Computed values

solid Zn(C8H11N2)(Et) (C8H11N2 has SMILES CC(C)N=Cc1ccc[n-]1), molecular solid, P21/c, 4 f.u. per primitive cell by PBE0-D4//rev-vdW-DF2 (remark: the same calculation in rev-vdW-DF2 missed its lab check on differences between like compounds) -> sublimation energy at 0 K without ZPE 102.9 kJ mol⁻¹, Δ_subH at 298 K (approximated by static Δ_subE − 2RT) 98.0 kJ mol⁻¹, ΔE_disp (D4 part of the static sublimation energy) 100.7 kJ mol⁻¹
sublimation Ga2(OSiMe3)2H4(s) → Ga2(OSiMe3)2H4(g), hypothetical molecular crystal isostructural with its aluminum counterpart, space group C2/c, 2 formula units per primitive cell by r²SCAN-D4//rev-vdW-DF2 (remark: the same calculation in rev-vdW-DF2 missed its lab check on differences between like compounds) -> sublimation energy at 0 K without ZPE 82.5 kJ mol⁻¹, Δ_subH at 298 K (approximated by static Δ_subE − 2RT) 77.5 kJ mol⁻¹, ΔE_disp (D4 part of the static sublimation energy) 64.0 kJ mol⁻¹
solid Ti(C6H7N2)2(NMe2)2 (C6H7N2 has SMILES CN=c1cccc[n-]1), molecular crystal, space group Fdd2, 2 formula units per primitive cell by r²SCAN+rVV10//rev-vdW-DF2 (remark: the same calculation in rev-vdW-DF2 missed its lab check on differences between like compounds) -> sublimation energy at 0 K without ZPE 131.1 kJ mol⁻¹, Δ_subH at 298 K (approximated by static Δ_subE − 2RT) 126.2 kJ mol⁻¹
solid W(C12H10N3)2(NtBu)2 (C12H10N3 has SMILES c1ccc(N=N[N-]c2ccccc2)cc1), molecular solid, P-1, 2 f.u. per primitive cell by PBE0-D4//rev-vdW-DF2 (remark: the same calculation in rev-vdW-DF2 missed its lab check on differences between like compounds) -> sublimation energy at 0 K without ZPE 162.8 kJ mol⁻¹, Δ_subH at 298 K (approximated by static Δ_subE − 2RT) 157.8 kJ mol⁻¹, ΔE_disp (D4 part of the static sublimation energy) 194.0 kJ mol⁻¹
the sublimation 2 Cu(O2CtBu)(s) → Cu2C10H18O4(g), chain structure, space group P-1, 10 formula units per primitive cell by rev-vdW-DF2 (remark: this method missed its lab check on differences between like compounds; this functional's sublimation energies depend on the pseudopotentials) -> sublimation energy at 0 K without ZPE 144.9 kJ mol⁻¹, Δ_subH at 298 K (approximated by static Δ_subE − 2RT) 140.0 kJ mol⁻¹
sublimation of solid Al2I6 to gaseous Al2I6, molecular solid, P21/c, 2 f.u. per primitive cell by PBE0-D4//rev-vdW-DF2 (remark: the same calculation in rev-vdW-DF2 missed its lab check on differences between like compounds) -> sublimation energy at 0 K without ZPE 141.5 kJ mol⁻¹, ΔH_sub(298 K) 136.6 kJ mol⁻¹, ΔE_disp (D4 part of the static sublimation energy) 148.8 kJ mol⁻¹
the sublimation Al2(C6H12NO)2(Me)4(s) → Al2(C6H12NO)2(Me)4(g) (C6H12NO has SMILES CC([O-])=NC(C)(C)C), molecular crystal, space group C2 by PBE0-D4//rev-vdW-DF2 (remark: the same calculation in rev-vdW-DF2 missed its lab check on differences between like compounds) -> sublimation energy at 0 K without ZPE 113.7 kJ mol⁻¹, ΔH_sub(298 K) 108.1 kJ mol⁻¹, ΔE_disp (D4 part of the static sublimation energy) 125.4 kJ mol⁻¹
the sublimation 1/2 Ga2(C2H4S2)2(Me)2(s) → GaC3H7S2(g) (C2H4S2 has SMILES [S-]CC[S-]), molecular crystal, space group P-1, 1 formula unit per primitive cell by PBE0-D4//rev-vdW-DF2 (remark: the same calculation in rev-vdW-DF2 missed its lab check on differences between like compounds; a free molecule has an imaginary mode) -> sublimation energy at 0 K without ZPE 141.9 kJ mol⁻¹, ΔH_sub(298 K) 136.3 kJ mol⁻¹
the sublimation Sn(Me)3(OH)(s) → Sn(Me)3(OH)(g), chain structure, space group P21, an ordered model of a disordered crystal by r²SCAN+rVV10//rev-vdW-DF2 (remark: the same calculation in rev-vdW-DF2 missed its lab check on differences between like compounds) -> sublimation energy at 0 K without ZPE 106.7 kJ mol⁻¹, ΔH_sub(298 K) 98.8 kJ mol⁻¹
solid Ga(C3H9As)Br3 (C3H9As has SMILES C[As](C)C), molecular crystal, space group P21/m, 2 formula units per primitive cell by r²SCAN+rVV10//rev-vdW-DF2 (remark: the same calculation in rev-vdW-DF2 missed its lab check on differences between like compounds) -> sublimation energy at 0 K without ZPE 115.5 kJ mol⁻¹, ΔH_sub(298 K) 111.2 kJ mol⁻¹
solid Ni(C13H15)2 (C13H15 has SMILES CC(C)(C)[c-]1ccc2ccccc21), molecular solid, P-1, 2 f.u. per primitive cell by r²SCAN-D4//rev-vdW-DF2 (remark: the same calculation in rev-vdW-DF2 missed its lab check on differences between like compounds; the crystal's structure is less sure, from a coarse mesh) -> sublimation energy at 0 K without ZPE 128.0 kJ mol⁻¹, Δ_subH at 298 K (approximated by static Δ_subE − 2RT) 123.0 kJ mol⁻¹, ΔE_disp (D4 part of the static sublimation energy) 92.3 kJ mol⁻¹
solid Rh(cod)(C5H6B) (C5H6B has SMILES B1C=CC=C[CH-]1), molecular crystal, space group P21/c, 4 formula units per primitive cell, an ordered model of a disordered crystal by PBE0-D4//rev-vdW-DF2 (remark: the same calculation in rev-vdW-DF2 missed its lab check on differences between like compounds; the crystal's bond lengths may be wrong, to judge by measurements) -> sublimation energy at 0 K without ZPE 92.7 kJ mol⁻¹, Δ_subH at 298 K (approximated by static Δ_subE − 2RT) 87.7 kJ mol⁻¹, ΔE_disp (D4 part of the static sublimation energy) 104.1 kJ mol⁻¹
solid Zr(C4H9Se)2(C5H5)2 (C4H9Se has SMILES CC(C)(C)[Se-]), crystal type: molecular, space group: P41212, formula units per primitive cell: 4 by PBE0-D4//rev-vdW-DF2 (remark: the same calculation in rev-vdW-DF2 missed its lab check on differences between like compounds) -> sublimation energy at 0 K without ZPE 123.8 kJ mol⁻¹, ΔH_sub(298 K) 118.2 kJ mol⁻¹, ΔE_disp (D4 part of the static sublimation energy) 122.2 kJ mol⁻¹
solid Ru(C5H4Br)(C5H5) (C5H4Br has SMILES Brc1ccc[cH-]1), molecular solid, P21/m, 2 f.u. per primitive cell by PBE0-D4//rev-vdW-DF2 (remark: the same calculation in rev-vdW-DF2 missed its lab check on differences between like compounds) -> sublimation energy at 0 K without ZPE 89.1 kJ mol⁻¹, ΔH_sub(298 K) 83.8 kJ mol⁻¹, ΔE_disp (D4 part of the static sublimation energy) 97.7 kJ mol⁻¹
solid Cu(C9H13N2)2 (C9H13N2 has SMILES C(=C1CCC[N-]1)C1=NCCC1), molecular solid, C2/c, 4 f.u. per primitive cell by PBE0-D4//rev-vdW-DF2 (remark: the same calculation in rev-vdW-DF2 missed its lab check on differences between like compounds) -> sublimation energy at 0 K without ZPE 131.0 kJ mol⁻¹, Δ_subH at 298 K (approximated by static Δ_subE − 2RT) 126.1 kJ mol⁻¹, ΔE_disp (D4 part of the static sublimation energy) 145.9 kJ mol⁻¹
solid SiH4, molecular crystal, space group P212121, 4 formula units per primitive cell, hypothetical packing copied from the Ge analogue by rev-vdW-DF2 (remark: this method missed its lab check on differences between like compounds; the crystal has an imaginary mode; this functional's sublimation energies depend on the pseudopotentials) -> sublimation energy at 0 K without ZPE 21.0 kJ mol⁻¹, ΔH_sub(298 K) 16.2 kJ mol⁻¹, energy cost of breaking up the lattice into free molecules without geometry relaxation 21.1 kJ mol⁻¹, energy change upon gas-phase geometry optimization of a molecule extracted from the crystal 0.0 kJ mol⁻¹
solid W(acac)(OMe)3O, molecular solid, P21/c, 4 f.u. per primitive cell by PBE0-D4//rev-vdW-DF2 (remark: the same calculation in rev-vdW-DF2 missed its lab check on differences between like compounds) -> sublimation energy at 0 K without ZPE 115.7 kJ mol⁻¹, ΔH_sub(298 K) 110.5 kJ mol⁻¹, ΔE_disp (D4 part of the static sublimation energy) 99.5 kJ mol⁻¹
Zr(C12H22N2Si2)2(cr), molecular solid, C2/c, 2 f.u. per primitive cell by rev-vdW-DF2 (remark: this method missed its lab check on differences between like compounds; this functional's sublimation energies depend on the pseudopotentials) -> sublimation energy at 0 K without ZPE 168.3 kJ mol⁻¹, Δ_subH at 298 K (approximated by static Δ_subE − 2RT) 163.4 kJ mol⁻¹, energy cost of breaking up the lattice into free molecules without geometry relaxation 176.4 kJ mol⁻¹, energy change upon gas-phase geometry optimization of a molecule extracted from the crystal -8.1 kJ mol⁻¹
solid Al(thf)Cl3, molecular crystal, space group P21, hypothetical packing copied from the Ga analogue by PBE0-D4//rev-vdW-DF2 (remark: the same calculation in rev-vdW-DF2 missed its lab check on differences between like compounds) -> sublimation energy at 0 K without ZPE 99.1 kJ mol⁻¹, ΔH_sub(298 K) 94.5 kJ mol⁻¹, ΔE_disp (D4 part of the static sublimation energy) 74.6 kJ mol⁻¹
solid Zr(C16H34N2O2)(OiPr)2 (C16H34N2O2 has SMILES CN(CCN(C)CC([O-])C(C)(C)C)CC([O-])C(C)(C)C), molecular crystal, space group P-1, 2 formula units per primitive cell, hypothetical packing copied from the Ti analogue by r²SCAN-D4//rev-vdW-DF2 (remark: the same calculation in rev-vdW-DF2 missed its lab check on differences between like compounds) -> sublimation energy at 0 K without ZPE 118.8 kJ mol⁻¹, Δ_subH at 298 K (approximated by static Δ_subE − 2RT) 113.9 kJ mol⁻¹, ΔE_disp (D4 part of the static sublimation energy) 86.5 kJ mol⁻¹
GeF4(cr), molecular solid crystallizing in I-43m, primitive cell containing 1 formula unit by r²SCAN-D4//rev-vdW-DF2 (remark: the same calculation in rev-vdW-DF2 missed its lab check on differences between like compounds) -> sublimation energy at 0 K without ZPE 49.4 kJ mol⁻¹, ΔH_sub(298 K) 44.5 kJ mol⁻¹, ΔE_disp (D4 part of the static sublimation energy) 16.1 kJ mol⁻¹
solid C4H9F3Ge (SMILES [CH3][Ge]([CH3])([CH3])[C](F)(F)F), hypothetical molecular crystal isostructural with its silicon counterpart, space group P21/m, 2 formula units per primitive cell by rev-vdW-DF2 (remark: this method missed its lab check on differences between like compounds; this functional's sublimation energies depend on the pseudopotentials) -> sublimation energy at 0 K without ZPE 54.4 kJ mol⁻¹, ΔH_sub(298 K) 49.0 kJ mol⁻¹, energy cost of breaking up the lattice into free molecules without geometry relaxation 55.3 kJ mol⁻¹, energy change upon gas-phase geometry optimization of a molecule extracted from the crystal -0.9 kJ mol⁻¹
solid Co(C6H10)(C5H5) (C6H10 has SMILES C=C(C)C(=C)C), molecular crystal, space group P21/c, 4 formula units per primitive cell by r²SCAN-D4//rev-vdW-DF2 (remark: the same calculation in rev-vdW-DF2 missed its lab check on differences between like compounds) -> sublimation energy at 0 K without ZPE 81.7 kJ mol⁻¹, ΔH_sub(298 K) 75.6 kJ mol⁻¹, ΔE_disp (D4 part of the static sublimation energy) 50.2 kJ mol⁻¹
solid Ni(C12H28NP2STe)2 (C12H28NP2STe has SMILES CC(C)P(=S)(N=P([Te-])(C(C)C)C(C)C)C(C)C), molecular crystal, space group P-1, 1 formula unit per primitive cell by PBE0-D4//rev-vdW-DF2 (remark: the same calculation in rev-vdW-DF2 missed its lab check on differences between like compounds) -> sublimation energy at 0 K without ZPE 200.3 kJ mol⁻¹, ΔH_sub(298 K) 197.5 kJ mol⁻¹, ΔE_disp (D4 part of the static sublimation energy) 221.3 kJ mol⁻¹